CaNS3 (No. 148) (on the lattice of CaNSe3) was studied in HSE06+D3(BJ)-ATM, where its computed band gap equals 0.33 eV. Ga2AlSbAs2 (No. 8) (+2% biaxial strain in the (001) plane) was studied in DFT (LDA), where its reciprocal of the direction-averaged inverse hole effective mass equals 0.083 m₀, its elastic strain energy equals 7.269 meV/atom and its direction-averaged in-plane stress σ_ip (positive for tension) equals 2.371 GPa.